DFT results

* RbCdBr3 [Pnma], (010) surface: DFT-r2SCAN surface energy γ 0.20 J m⁻²
* tetragonal NaGa4 [I4/mmm]: r2SCAN+rVV10 ρ 5.19 g/cm3, E_hull (compound itself excluded from the hull) -37 meV/atom, cohesive energy per atom 2.84 eV/atom, total density of states (TDOS) at E_F 0.17 per eV per atom
* orthorhombic La6MgCo2(110) surface [Immm], NM calculation: DFT-r2SCAN work function 2.98 eV
* rhombohedral K4MgBr6 [R-3c]: DFT-r2SCAN elastic shear modulus 10 GPa, modulus of elasticity in tension 24 GPa
* cubic Hf3Al3C [Fd-3m]: DFT-r2SCAN mean atomic volume 16.4 Å^3/atom
* CaTa4O11 [P6322], Cu on Ca's site: the study of a defect (r2SCAN, against HSE06's band edges) defect formation enthalpy at mid-gap E_F under the growth conditions most favourable to the defect 0.95 eV
* monoclinic cobalt pyrophosphate [P21/c]: r2SCAN+U+rVV10 ρ 4.14 g/cm3, E_hull (compound itself excluded from the hull) -24 meV/atom
* monoclinic LaC2IO6 [C2/c]: r2SCAN+rVV10 theoretical VBM–CBM gap 2.89 eV
* orthorhombic aluminum tantalate [Pbcn], O_i center: the study of a defect (r2SCAN, against HSE06's band edges) defect formation enthalpy at mid-gap E_F under the growth conditions most favourable to the defect 3.82 eV, midgap interstitial formation energy E_form relative to the elemental phase 2.72 eV
* LaMnC [P42/nnm]: r2SCAN+rVV10 total magnetic moment per atom 0.00 μB/atom
* orthorhombic SrRhSi2(110) surface [Cmcm]: DFT-r2SCAN work function 2.55 eV
* orthorhombic Sb2TeS2 [Pnma]: r2SCAN+rVV10 enthalpy of formation -0.23 eV/atom